Calculations on a film of In(110) on ZrSiS(001) with r²SCAN+rVV10 yield an interface separation energy of 0.508 J/m^2, a shortest interatomic distance across the interface of 2.84 Å and a work function of the film minus that of the substrate of -0.767 eV. Calculations on Nb2Ni2Si3 in Cmcm with r2SCAN yield a first-step copper uptake by weight of starting material of 65.6 %. Calculations on Fm-3m Pt(100) on P-3m1 Hf2N2S(01-11), fit 3 with r²SCAN+rVV10 (remark: this method failed a lab check: work of separation) yield an interface separation energy of 2.45 J/m^2. With r²SCAN+rVV10 with HSE06 band edges, we obtain for ZnTe(110) on MgH2(110) a valence band offset ΔEv (positive if lower in the substrate) of 2.49 eV and a conduction band offset ΔEc (positive if lower in the substrate) of -0.351 eV.